{"formula": "ZnAg3(0001) slab", "sg": "P6_3/mmc, No. 194", "case": "11.6 Å film", "xc": "LDA", "remark": "doubtful", "density of states within about 0.2 eV of the Fermi energy [states/eV per atom]": 0.364}
{"formula": "CuAl2-type iron distannide(101) slab", "case": "10.2 Å film", "xc": "WC", "remark": "not the ground state", "density of states within about 0.2 eV of the Fermi energy [states/eV per atom]": 0.704, "spin polarization near E_F [%]": -36.83, "maximum atom-resolved spin moment [μ_B]": 2.119}
{"formula": "ordered MoGe0.5Si1.5(010) slab", "sg": "Amm2, No. 38", "case": "4.6 Å film", "xc": "PW91", "density of states within about 0.2 eV of the Fermi energy [states/eV per atom]": 0.644}
{"formula": "MgPb3", "sg": "P-6m2", "case": "(11-20) surface, 3.5 Å film", "xc": "GGA-PBE", "remark": "doubtful", "density of states within about 0.2 eV of the Fermi energy [states/eV per atom]": 0.663}
{"formula": "molybdenum ditelluride", "sg": "P2_1/m, No. 11", "case": "sheet, 2 layers", "xc": "PBE+D3(BJ)", "density of states within about 0.2 eV of the Fermi energy [states/eV per atom]": 0.306}
{"formula": "ordered Ba0.5Sr0.5(010) slab", "sg": "Cmmm, No. 65", "case": "16.8 Å film", "xc": "GGA-PBEsol", "density of states within about 0.2 eV of the Fermi energy [states/eV per atom]": 1.173}
{"formula": "Mo2Ni3P(10-10) slab", "sg": "P6_3/mmc, No. 194", "case": "8.1 Å film", "xc": "GGA-PBEsol", "density of states within about 0.2 eV of the Fermi energy [states/eV per atom]": 1.066}
{"formula": "rock-salt lanthanum monoselenide(110) slab", "case": "12.8 Å film", "xc": "GGA-PBEsol", "density of states within about 0.2 eV of the Fermi energy [states/eV per atom]": 0.531}
{"formula": "TaWMoP3", "sg": "Amm2, No. 38", "xc": "r²SCAN", "density of states within about 0.2 eV of the Fermi energy [states/eV per atom]": 0.402}
{"formula": "full-Heusler Co2MnSi(110) slab", "case": "3.9 Å film", "xc": "r²SCAN", "density of states within about 0.2 eV of the Fermi energy [states/eV per atom]": 0.713, "spin polarization near E_F [%]": -17.07, "maximum atom-resolved spin moment [μ_B]": 3.534}
{"formula": "TaSnS4", "sg": "P2/m", "case": "sheet, 1 layer", "xc": "PBE+D3(BJ)", "density of states within about 0.2 eV of the Fermi energy [states/eV per atom]": 0.409}
{"formula": "cubic scandium nitride(001) slab", "case": "13.4 Å film", "xc": "GGA-PBE", "density of states within about 0.2 eV of the Fermi energy [states/eV per atom]": 0.015}